Computed values

AgAl5 (C2/m), (100) surface, 7.0 Å film | r2SCAN | electronic DOS in a window of about ±0.2 eV centered on the Fermi energy: 0.476 states/eV per atom
orthorhombic PtSi (010) surface, 3.6-Å-thick slab | PBE | electronic DOS in a window of about ±0.2 eV centered on the Fermi energy: 0.611 states/eV per atom
layered LiMoO2 (R-3m), (11-20) surface, 6.9 Å film | LDA (remark: doubtful) | electronic DOS in a window of about ±0.2 eV centered on the Fermi energy: 0.178 states/eV per atom
CrSi2 (I4/mmm), (110) surface, 10.8 Å film | PBE (remark: doubtful) | electronic DOS in a window of about ±0.2 eV centered on the Fermi energy: 0.619 states/eV per atom
2H-NbS2 (No. 194) | LDA | electronic DOS in a window of about ±0.2 eV centered on the Fermi energy: 0.922 states/eV per atom
ZrPtSi2 (No. 31) | LDA | electronic DOS in a window of about ±0.2 eV centered on the Fermi energy: 0.273 states/eV per atom
rock-salt CeS (110) surface, 7.9-Å-thick slab | revPBE (remark: doubtful) | electronic DOS in a window of about ±0.2 eV centered on the Fermi energy: 3.308 states/eV per atom
fluorite-type CoSi2 (111) surface, 9.2-Å-thick slab | RPBE | electronic DOS in a window of about ±0.2 eV centered on the Fermi energy: 0.697 states/eV per atom
TiSi, (010)-oriented slab, t ≈ 8 Å, outermost Ti atoms replaced with Zr | PBE | electronic DOS in a window of about ±0.2 eV centered on the Fermi energy: 0.732 states/eV per atom
RhGe, (100)-oriented slab, t ≈ 9 Å, outermost Ge atoms replaced with Sb | PBE | electronic DOS in a window of about ±0.2 eV centered on the Fermi energy: 0.744 states/eV per atom
MnFeCo2 (No. 71) | PBE (remark: doubtful) | electronic DOS in a window of about ±0.2 eV centered on the Fermi energy: 0.880 states/eV per atom
ordered Zr0.5Ti0.5WN (010) surface (No. 38), 10.6-Å-thick slab | PBE (remark: doubtful: the cells may differ in a second way, such as a distortion that only some of them made, so their differences needn't come from the stated change) | electronic DOS in a window of about ±0.2 eV centered on the Fermi energy: 0.635 states/eV per atom
L12 NaPb3 | PBEsol | electronic DOS in a window of about ±0.2 eV centered on the Fermi energy: 0.505 states/eV per atom
CrMnTe2 (P-3m1), (11-20) surface, 6.3 Å film | PBE | electronic DOS in a window of about ±0.2 eV centered on the Fermi energy: 0.695 states/eV per atom | spin polarization ratio near the Fermi energy: 20.11 % | highest spin magnetic moment among all atomic sites: 3.856 Bohr magnetons
CoNiSi4 (100) surface (No. 12), 6.2-Å-thick slab | LDA (remark: doubtful) | electronic DOS in a window of about ±0.2 eV centered on the Fermi energy: 0.245 states/eV per atom
TiNb (No. 65) | PBE | electronic DOS in a window of about ±0.2 eV centered on the Fermi energy: 1.726 states/eV per atom | ⟨v_F⟩: 3.569 10⁵ m/s
ScGe (No. 63) | r2SCAN | electronic DOS in a window of about ±0.2 eV centered on the Fermi energy: 0.459 states/eV per atom | ⟨v_F⟩: 4.783 10⁵ m/s
ThCd3, (0001) film, about 10 Å thick, with Ag for the outermost Cd | r2SCAN+SOC (remark: doubtful) | electronic DOS in a window of about ±0.2 eV centered on the Fermi energy: 0.790 states/eV per atom
VS2 (No. 194) | PBE+D3(BJ) | electronic DOS in a window of about ±0.2 eV centered on the Fermi energy: 0.490 states/eV per atom | spin polarization ratio near the Fermi energy: -31.41 % | highest spin magnetic moment among all atomic sites: 0.708 Bohr magnetons
epsilon-Ag3Sn (No. 59) | PBE | electronic DOS in a window of about ±0.2 eV centered on the Fermi energy: 0.260 states/eV per atom
Ru2Rh (C2/c), (001) surface, 10.6 Å film | PBEsol | electronic DOS in a window of about ±0.2 eV centered on the Fermi energy: 1.199 states/eV per atom
PtCu4, (001)-oriented slab, around 13 Å thick, {110} surface in the parent cubic setting, substitutional Ni on the outermost Cu sites | PBE | electronic DOS in a window of about ±0.2 eV centered on the Fermi energy: 0.996 states/eV per atom | spin polarization ratio near the Fermi energy: -55.71 % | highest spin magnetic moment among all atomic sites: 0.609 Bohr magnetons
Si2CGe (P3m1), (11-20) surface, 3.4 Å film | PBE | electronic DOS in a window of about ±0.2 eV centered on the Fermi energy: 0.122 states/eV per atom
BiPd (10-10) surface (No. 194), 3.7-Å-thick slab | PBE | electronic DOS in a window of about ±0.2 eV centered on the Fermi energy: 0.710 states/eV per atom